When a Hf atom (in Cl2Hf; bonded to 2 Cl, and to 2 O of the surface) of the adsorbed product of the step O-H* + O-HfCl3* → (O)2HfCl2* + HCl (earlier: HfCl4 binds at O-H and loses Cl as HCl) on hydroxylated monoclinic HfO2(-111), with 2.3 terminal OH and 2.3 bridging OH per nm² (coverage 0.76 per nm²) is calculated with HSE06 ΔSCF on r2SCAN+rVV10 geometries (remark: its lab check passed, but had no case like this; its calibration, in a metal, may not carry over; the product may have lower forms; less sure for a transition metal in a compound), the hafnium 4f7/2 ionisation energy referred to the adsorbate-free surface's vacuum level after calibration against a single measured line is 21.75 eV.
When wurtzite GaN with Ca on 8.33% of the cation sites and Ti on 8.33% of the cation sites ((0001) film at +2% biaxial strain, one quasi-random Ga40Ca4Ti4N48 cell) is calculated with r2SCAN+rVV10, the average Born dynamical charge of Ga transverse to the c axis is 2.72 e, the mean transverse (Born) effective charge Z*T of Ga for displacement and polarization along c is 2.82 e, the average Born dynamical charge of Ca transverse to the c axis is 2.14 e, the mean transverse (Born) effective charge Z*T of Ca for displacement and polarization along c is 2.46 e, the average Born dynamical charge of Ti transverse to the c axis is 3.53 e and the mean transverse (Born) effective charge Z*T of Ti for displacement and polarization along c is 4.11 e.
We ran r2SCAN+rVV10 on an isolated TiO2(110) slab of 8 cation layers cleaved from bulk anatase (I41/amd) (zero adsorbate coverage) (remark: not checked against measurements) and found that its tensile (+) or compressive (−) surface stress along the cell's 5.34 Å axis is -1.45 N/m, its surface stress component perpendicular to the 5.34 Å axis (positive in tension) is 0.76 N/m and its abs. shear surface stress (along the 5.34 Å cell axis) is 0.89 N/m.
We ran harmonic transition-state theory on optB88-vdW//rev-vdW-DF2 on the reaction Ru(CH3NC(CH3)NCH2)(Me-amd)* → Ru(Me-amd)* + CH3NC(CH3)NCH2* on Al-terminated RuAl(100) (Me-amd: N,N'-dimethylacetamidinate) (remark: the same calculation in rev-vdW-DF2 missed its lab check on barriers; the barrier may be far too high, as the path may not begin at the reactant's lowest pose) and found that its log10 kf(200 °C) in s⁻¹ is 0.1, its log10 kf(300 °C) in s⁻¹ is 2.5, its log10 kf(400 °C) in s⁻¹ is 4.2 and its log10 of the reverse rate constant in s⁻¹ at 300 °C, per site at unit coverages is 4.7.
When a substitutional calcium impurity in diamond-cubic germanium [Fd-3m] (charge state -2, off-site Ca (interstitial–vacancy-like), free-carrier scattering neglected, defect concentration 1×10²⁰ cm⁻³) is calculated with r2SCAN + T-matrix and Boltzmann transport (remark: this method missed its lab check on dopants that give free carriers), the mean rate of pure mass-difference scattering of phonons by defects at 0.5 THz is 0.0022 ns⁻¹, the mean rate of pure mass-difference scattering of phonons by defects at 1 THz is 0.037 ns⁻¹, the mean rate of pure mass-difference scattering of phonons by defects at 1.5 THz is 0.23 ns⁻¹, the mean rate of pure mass-difference scattering of phonons by defects at 2 THz is 1.6 ns⁻¹, the mean rate of pure mass-difference scattering of phonons by defects at 3 THz is 8.3 ns⁻¹ and the mean rate of pure mass-difference scattering of phonons by defects at 4 THz is 6.6 ns⁻¹.
We ran r2SCAN+rVV10 on a substrate-free ZrO2 film with a thickness of 8 cation layers, cut parallel to the (011) plane of the polar Pca21 crystal (polar c axis, F⁻ adsorption on the positive face and F-for-O substitution on the negative face, 2 of each per 38 Å² surface cell) (remark: not checked against measurements; it may have no barrier to the lower form; only metastable) and found that its vacuum level difference between the polar faces (positive minus negative) is 0.30 eV.
We ran PBEsol on rescaled r2SCAN geometries on a freestanding 0.49 nm (100) film of dinickel silicide [Pnma] (12-layer slab, Ni-terminated on both sides, outermost Ni–Ni interlayer spacing 0.63 Å before relaxation) (remark: this method missed its lab check on elements' work functions) and found that its workfunction ϕ is 4.88 eV.
When a complex of silicon at the hafnium position and the oxygen self-interstitial in hafnium zirconate [Pc] (polar o-phase, Hf/Zr on alternating (001) planes, q = 0, defect point group C1) is calculated with RPBE at r2SCAN's lattice (remark: the structure may be metastable in r2SCAN), the O-O bond distance at the defect site is 1.444 Å and the average Si–O bond length over 3 bonds to the defect Si is 1.783 Å.
We ran CCSD(T)//PBE0-D3(BJ) on the gas-phase reaction Al(CH3CH(CH2)CH3)2Cl → Al(CH3CH(CH2)CH3)(CH3)Cl + CH3CHCH2 (remark: not checked against measurements) and found that its ΔH_298K of reaction is 77.7 kJ/mol.
We ran B2GP-PLYP-D3(BJ)//ωB97X-D3(BJ) on the formation of the NbF⁺/O⁻ ion pair in electron collisions with free NbOF molecules (remark: not checked against measurements; an electronic state is unsure) and found that its thermochemical onset at 0 K is 13.61 eV.
When ZrO2:Mg (Pca2₁, 6.25% cation-site substitution, 3.12% of O sites vacant for charge balance) ((111) film, εxx = εyy = 0%, single SQS cell (Zr30Mg2O62)) is calculated with r2SCAN+rVV10, the V/N_cation is 33.68 Å^3, the d_polar, anion average, referenced to fluorite sites is 0.233 Å and the σ∥ (mean in-plane stress, tensile positive) is -1.3 GPa.
When an isolated system of one neutral aluminum atom and one neutral iodine atom (lowest-energy state found, with respect to the isolated atoms) is calculated with scalar-relativistic r2SCAN (remark: not checked against measurements), the V(r = 1.2 Å) is 57.39 eV, the V(r = 1.3 Å) is 39.76 eV, the V(r = 1.4 Å) is 27.07 eV, the V(r = 1.5 Å) is 17.79 eV, the V(r = 1.6 Å) is 11.03 eV and the V(r = 1.8 Å) is 2.716 eV.
We ran RPBE on r2SCAN+rVV10 geometries on Sn adatom on free-standing graphene with a 21.8° tilt grain boundary of pentagon-heptagon pairs (remark: the same calculation in r2SCAN+rVV10 missed its lab check) and found that its binding energy at the most stable site, relative to the free atom (positive = bound) is 0.42 eV, its energy at the penetration transition state, referenced to the free atom is 6.91 eV, its energy at the most stable site relative to an adatom on the pristine sheet is -0.45 eV and its relative energy of the pass-through transition state (zero: adatom on pristine sheet) is 6.88 eV.
When SiFI3 adspecies on the Si termination of CoSi2(111) is calculated with rev-vdW-DF2, the length of the F–Si bond in the adsorbed state is 1.60 Å and the length of the Si–I bond in the adsorbed state is 2.45 Å.
We ran DD-PBE0 on HSE06 geometries on C on Si's site next to F on O's site in alpha-quartz SiO2 [P3221] (charge 0, spin 1/2, about C1 symmetry, nucleus: Si with 4 O at 1.61 to 1.64 Å, 2.67 Å from the atom with the most spin) and found that its integrated spin magnetization in the atom's Voronoi volume is 0.004 electrons.
We ran ωB97M-V//ωB97X-D3(BJ) on the gas-phase protolysis Pt(MeCp)(CH3)3 + CH3OH → Pt(CH3O)(MeCp)(CH3)2 + CH4 (remark: this method missed its lab check on transition metals' reaction enthalpies) and found that its 298 K reaction enthalpy is 23.5 kJ/mol, its ΔGr at 1 bar and 100 °C is 39.4 kJ/mol, its ΔGr at 1 bar and 200 °C is 43.3 kJ/mol, its ΔGr at 1 bar and 300 °C is 47.0 kJ/mol and its ΔGr at 1 bar and 400 °C is 50.7 kJ/mol.
We ran HSE06 on r2SCAN geometries on an extra Ru atom in amorphous GeSe2 (charge -1, Fermi level at mid-gap, mean over cells' lowest sites) (remark: not checked against measurements; a learned potential made the glass; the guest binds to a flaw of the glass in some cells; an electronic state is unsure) and found that its solution energy with a gas-phase Ru atom as reference is -5.52 eV.
We ran r2SCAN+rVV10 on a neutral Al atom on Si's site in H-passivated 4H-SiC(000-1) (0.98 nm² surface cell) (remark: this method missed its lab check) and found that its E_seg (layer 6 → layer 2), negative if favorable is 0.18 eV and its ΔE_seg (L6 → L4), <0 favourable is -0.03 eV.
We ran a collision-limit estimate on ωB97M-V//PBE0-D3(BJ) on the gas-phase reaction [Li(OMe)]2 → 2 Li(OMe) (remark: not checked against measurements) and found that its log10(k∞,max/s⁻¹) at 200 °C is -9.3, its log10(k∞,max/s⁻¹) at 300 °C is -4.7 and its log10(k∞,max/s⁻¹) at 400 °C is -1.6.
We ran optB88-vdW//rev-vdW-DF2 on the splitting of an adsorbed NHNH molecule into 2 NH adspecies on Ru(10-15) (remark: the same calculation in rev-vdW-DF2 missed its lab check) and found that its activation energy from the adsorbed reactant is 0.62 eV and its transition-state energy relative to the gas-phase reactant is -2.45 eV.
When the reaction Pt(PF3)4(g) + 2 SiH3Cl(g) → PtSi(s) + 4 PF3(g) + SiCl2(g) + 3 H2(g) is calculated with RPBE//rev-vdW-DF2 (remark: this method missed its lab check, putting depositions too far uphill), the electronic energy of reaction is 1.49 eV, the reaction free energy at 200 °C with each gas at 1 bar is -2.28 eV, the reaction free energy at 300 °C with each gas at 1 bar is -2.98 eV and the reaction free energy at 400 °C with each gas at 1 bar is -3.67 eV.
When substitutional In on the Zn site at the (10-10) IDB* in zinc monoxide [P63mc] (in the q = +1 charge state) is calculated with r²SCAN (remark: not checked against measurements), the ΔE_seg (site adjacent to the fault plane, nearest position, negative = segregation favored) is 0.018 eV and the minimum segregation energy among sites near the fault, negative if attractive is -0.030 eV.
We ran r2SCAN-D4//PBE0-D3(BJ) on the gas-phase reaction As(NMe2)3 → AsH(NMe2)2 + MeN=CH2 (remark: not checked against measurements) and found that its ΔH_298K for the reaction is 103.4 kJ/mol.
We ran r2SCAN on r2SCAN+rVV10 geometries on a Cl atom (in Cl2HMoO; bonded to Mo; one of 2 alike) of reacted MoO2Cl2 (split into Cl2HMoO (with H from the slab, on Ge) and O (on Si)) on Si0.5Ge0.5(100)(2×1) surface with one hydrogen atom bonded to each end of every dimer (adsorbed at a surface density of 0.82 × 10¹⁴ per cm²) (remark: one random arrangement of the alloy; other products may be lower) and found that its ground-state Bader charge of Cl is -0.49 e and its spread of initial-state Cl 2p3/2 binding-energy shifts over like sites (maximum minus minimum) is 0.05 eV.